First-principles data

## Ag2AlBSe4 (I-4), (100) facet, 8.6 Å thick film
mBEEF results
electron affinity: 4.52 eV

## Ba7GaBi2O2 (I4/mmm)
AM05 results
density of states within about 0.4 eV of the Fermi level: 0.456 states/eV per atom

## InAl2As2Sb (I-4m2), (100) facet, 10.6 Å thick film
r2SCAN results
surface energy: 0.67 J/m²

## KBaSb (P63/mmc), (10-10) facet, 10.3 Å thick film
AM05 results
surface energy: 0.84 J/m²